DFT-HSE06 run on Ca2RhGeSn (C2/m) finished: average DOS within approximately ±0.2 eV of the Fermi level = 0.310 states/eV per atom
DFT-PBEsol run on HfAg2RbCsSe4 (P2, No. 3), neutral vacancy on the Rb sublattice (V_Rb), 36-atom host supercell finished: calculated maximum gap around the Fermi energy = 1.785 eV, calculated energy gap between occupied and unoccupied states = 0.000 eV
DFT-PBEsol run on AlTi2C MAX phase, Sc substituting for Ti (Sc_Ti), 6.25% Sc substitution finished: average DOS within approximately ±0.4 eV of the Fermi level = 0.427 states/eV per atom
DFT-PBEsol run on CaPd4Ge2 (calcium palladium germanide) (P4_2/mnm, No. 136) finished: C33 = 187.9 GPa, C44 = 56.97 GPa, Hill-averaged Poisson ratio = 0.361, longitudinal sound velocity vl (polycrystalline) = 4.734 km/s, speed of sound (shear waves, polycrystal) = 2.207 km/s, Debye temperature from elastic constants = 288.9 K
r2SCAN+D3(BJ) run on SO3 (sulfur trioxide) (P2_1/c, No. 14), Sn substituting for S (Sn_S), 1 of 8 replaced finished: cell parameter a = 5.714 angstrom, b = 4.186 angstrom, c lattice constant = 9.169 angstrom, mean dopant–neighbour distance over the 2 closest atoms = 1.932 angstrom, ΔV_atom/V_atom = -0.475 %
DFT-PBEsol run on Ga6P4AsSb (Pm), Te substituting for As, 1 in 4 (remark: doubtful) finished: ΔE_sub = 0.97 eV
DFT-HSE06 run on CaHSBr (P6_3mc, No. 186) finished: calculated Eg = 5.36 eV
DFT-PBEsol run on Fe3Al2Si (P63/mmc), (10-10) surface, 12.4 Å film finished: γ_surf = 2.28 J/m^2
DFT-PBEsol run on intermetallic IrRh4In5 (P4/mmm, No. 123) finished: average DOS within approximately ±0.2 eV of the Fermi level = 0.353 states/eV per atom, Hill shear modulus = 68.16 GPa, modulus of elasticity (Hill average) = 181.5 GPa, C11 = 269.2 GPa, C12 = 112.7 GPa, C13 = 160.0 GPa
PBEsol+SOC run on CeCuAl (P-62m) finished: average DOS within approximately ±0.2 eV of the Fermi level = 2.654 states/eV per atom, maximum site-projected spin moment = 0.333 μ_B, maximum absolute local orbital moment = 0.240 μ_B
DFT-PBEsol run on CaRbH6N3 (C2/c, No. 15), neutral vacancy on the H sublattice (V_H) (site 2 of 3), 44-atom host supercell finished: net spin magnetisation per cell = 1 μ_B
DFT-HSE06 run on MgNiO3 (magnesium nickel oxide) (R-3, No. 148), (0001) surface plane, 4.5 Å thin film finished: γ_surf = 1.05 J/m^2
vdW-DF-cx run on CuAu-type PtNi, Cd substituting for Pt (Cd_Pt), 25% Cd substitution (remark: doubtful) finished: average DOS within approximately ±0.4 eV of the Fermi level = 1.339 states/eV per atom, spin polarization around the Fermi energy = -20.70 %, net spin magnetisation per cell = 1.782 μ_B, maximum site-projected spin moment = 0.348 μ_B
DFT-HSE06 run on TlF (thallium fluoride), (010)-oriented film, around 9 Å in thickness finished: calculated Eg = 3.63 eV
DFT-r2SCAN run on beta-lead dioxide, Lu substituting for Pb (Lu_Pb), 25% Lu substitution finished: cell parameter a = 4.986 angstrom, c lattice constant = 3.419 angstrom, mean dopant–neighbour distance over the 6 closest atoms = 2.189 angstrom, ΔV_atom/V_atom = 0.447 %
DFT-HSE06 run on intermetallic TaPt2, (001)-oriented film, t ≈ 10 Å, outermost Pt atoms replaced with Ag finished: average DOS within approximately ±0.2 eV of the Fermi level = 0.552 states/eV per atom
DFT-r2SCAN run on intermetallic BaMgAu (P-62m, No. 189), (10-10) surface plane, 14.0 Å thin film finished: work function = 2.20 eV
DFT-r2SCAN run on Rb2AgCl7 (rubidium silver chloride) (C2/m, No. 12), (010) surface plane, 6.9 Å thin film finished: electron affinity = 6.16 eV
PBEsol+DMFT run on MnFeSnF6 (manganese iron tin fluoride) (C2, No. 5) finished: largest lasting magnetic moment of any d shell in the paramagnetic regime = 4.912 μ_B, largest unscreened (instantaneous) d-shell local moment = 4.920 μ_B
DFT-r2SCAN run on ZrAuIn2 (P4/mmm) finished: average DOS within approximately ±0.4 eV of the Fermi level = 0.400 states/eV per atom
DFT-PBEsol run on Mn2Ga2Si (P-3m1), (0001) surface, 10.0 Å film finished: γ_surf = 1.77 J/m^2
DFT-PBEsol run on Heusler InAu2Zr, neutral vacancy on the Au sublattice (V_Au), supercell size: 32 atoms, reference: pure elements finished: energy of formation = 0.86 eV
HSE06+D3(BJ) run on TiN3Cl3 (P-1, No. 2), neutral vacancy on the Cl sublattice (V_Cl) (site 2 of 3), supercell size: 28 atoms, reference: pure elements (remark: doubtful: it includes the strain energy of another functional's geometry) finished: energy of formation = 2.04 eV
r2SCAN+D3(BJ)-ATM run on Ca3PdGa3Ge2 (P31m), neutral Pd-on-Ge antisite, 54-atom cell, from the pure elements (remark: doubtful: it includes the strain energy of another functional's geometry) finished: energy of formation = -0.20 eV